| compound | space group | case | functional | remark | result |
|---|---|---|---|---|---|
| aqueous oxalic acid attack breaking the Zr-O bond of Zr(OH)3-OZr(OH)3 (ZrO2 cluster model) | - | 3 further explicit waters, etchant at 1 mol/L, a path on which the metal first binds the new group | ωB97M-V/C-PCM//B3LYP-D4 | this method missed its lab check; includes the metal's uptake of water; the metal may hold too few waters; forms with a further bridge, which can be much lower, were left out | ΔG(separated reactants → reactant complex) at 25 °C -91.7 kJ mol⁻¹; free energy of intermediate 1 (bond not yet cleaved, new ligand other than water bound to the metal) at 25 °C with respect to the separated reactants -156.5 kJ mol⁻¹; ΔG of TS2 vs. separated reactants (Zr–O formation, 25 °C) -145.0 kJ mol⁻¹; Gibbs energy of the 2nd intermediate with respect to the infinitely separated reactants at 25 °C (bond retained, new group other than water coordinated to the metal) -189.9 kJ mol⁻¹; free energy of the third transition state (Zr-O bond breaking) with respect to the isolated reactants at 25 °C -136.3 kJ mol⁻¹; Gibbs free energy of the product complex relative to the separated reactants at 25 °C -184.6 kJ mol⁻¹ |
| amorphous In-Ga-Zn-O (In:Ga:Zn = 1:1:4) | - | O atom (neighbours Ga at 1.85 Å (which has 4 O), Zn at 1.89 Å (4 O), Zn at 1.92 Å (4 O)), defect-free, quenched sample 5, 1 eV broadening, energy scale calibrated to ZnO's measured peak | r2SCAN with half a core hole | such values missed their lab check; a learned potential made the glass | leading-edge position of the O K-edge XAS at σ_abs = 0.25 Mb 532.21 eV; O K-edge XAS centroid (528–548 eV) 539.01 eV; O K-edge XANES peak energy (peak 1 of 3) 535.9 eV; O K-edge photoabsorption peak location (no. 2 of 3) 543.3 eV; O K-edge XAS peak energy E_peak (3rd of 3) 546.2 eV |
| amorphous In-Ga-Zn-O (In:Ga:Zn = 2:3:1) | - | 12 non-hydroxyl O atoms (those within 4 Å of the defect) at interstitial H (charge +1; as a hydroxyl; nearest metals Ga at 2.3 Å, Ga at 2.5 Å, Ga at 2.5 Å, Ga at 2.9 Å and Zn at 3.0 Å) | r²SCAN | not checked against measurements; a learned potential made the glass; includes a lasting rearrangement of the glass; without the cell's charged background, about 0.2 eV higher per unit of positive charge | mean O 1s ΔBE (initial state, same atoms, defective minus defect-free) 0.18 eV |
| interstitial Fe in amorphous HfO2 | - | mean over cells' lowest sites | r2SCAN+rVV10 on r2SCAN geometries | not checked against measurements; a learned potential made the glass; charge or spin leaves the guest in some cells | (0/+) CTL above the VBM 3.47 eV; (−/0) CTL above the VBM 3.84 eV |
| transition state of the gas-phase ligand exchange Ir(acac)(cod) + TiCl4 → Ir(cod)Cl + Ti(acac)Cl3 | - | singlet path, step 2 of 2; acac: acetylacetonate, cod: 1,5-cyclooctadiene | ωB97X-D3(BJ) | - | Ir–O distance (bond broken in the reaction) 2.17 Å; Mayer bond order (MBO) of the Ir–O bond cleaved during the reaction 0.26; Ti–Cl distance (bond broken in the reaction) 3.57 Å; Mayer bond order (MBO) of the Ti–Cl bond cleaved during the reaction 0.07; d(Ir–Cl) for the bond formed by the reaction 2.34 Å; Mayer bond order for the iridium–chlorine bond established in the course of the reaction 0.72 |
| OH-terminated α-cristobalite SiO2(101) with 4.9 single Si-OH groups per nm² | - | band of the rock of CH3 bonded to C (mixed with the Si-O stretch of O bonded to Al and Si; the 2nd highest in wavenumber of 5 such; 3 modes per cell) at the reacting site after the step O-SiMe3* + [AlMe2(OiPr)]2 → O-Al2Me3(OiPr)2* + SiMe4 (earlier: SiMe3(NMe2) binds at O-H and loses NMe2 as HNMe2), 1.6 nm² cell | rev-vdW-DF2 | such values missed their lab check in r2SCAN+rVV10; the product may have lower forms | mean harmonic wavenumber weighted by IR intensity 1098 1/cm |
| monoclinic hafnia | - | S–Y complex (SO–YHf), charge 0, spin 1/2, on the O site with 3 Hf at a mean 2.08 Å, about C1 symmetry, nucleus: S with 2 O at 2.35 to 2.56 Å, 3 Hf at 2.44 to 2.76 Å and 1 Y at 2.90 Å, part of the defect and with the most spin | DD-PBE0 on HSE06 geometries | this charge is never the stable one; the isotropic part lacks core polarization | ³³S Fermi contact hyperfine coupling 27.2 MHz; b(³³S) [A∥ = a + 2b] 59.5 MHz |
| rhombohedral indium gallium zinc oxide | R3m | O vacancy, ordered model, (1 Zn + 3 In)-coordinated O site, neutral, 1e20 defects/cm³, 300 K, relaxation-time approximation | r2SCAN + T-matrix and Boltzmann transport | this method missed its lab check; the real, disordered material conducts heat much less well; a lower structure may have been missed; this charge state may not be the stable one | mean free path below which phonons carry 50% of the heat 140 nm |
| transition state of the gas-phase silylation Pt(acac)2 + SiHCl3 → Pt(SiCl3)(acac) + Hacac | - | singlet path, step 2 of 2; Hacac: acetylacetone (enol), acac: acetylacetonate | ωB97X-D3(BJ) | - | d(H–O) for the bond formed by the reaction 1.87 Å; Mayer bond order for the hydrogen–oxygen bond established in the course of the reaction 0.06 |
| the reaction NiCp(NO)(g) + 2/3 Si3H8(g) → NiSi2(s) + 1/3 CpH(g) + 2/3 C2H2(g) + HCN(g) + CO(g) + 3 H2(g) | - | - | CCSD(T) with measured sublimation enthalpies and rev-vdW-DF2's formation energy of the solid | - | ΔHr at 298 K -1.06 eV |
| SiH3 adsorbed on Si-terminated RhSi(011) (MnP type, axes b < a < c) carrying 15.2 preadsorbed Si per nm² | - | 1.58 nm² cell | r2SCAN+rVV10//rev-vdW-DF2 | the same calculation in rev-vdW-DF2 missed its lab check on clean surfaces | energy of formation from SiH4(g) and H2(g) -0.80 eV |
| CsCl-type NiAl, Σ3 (112)[1-10] symmetric tilt GB | - | pulled along its normal at 0 K with the lateral lattice held, 44-site bicrystal 4.0 Å across at its narrowest with boundaries 13 Å apart, 450 eV cutoff, strain counted from the clean bicrystal's length, tension positive | GGA-PBEsol | not fully relaxed | normal component of stress at 18% extension 14.7 GPa |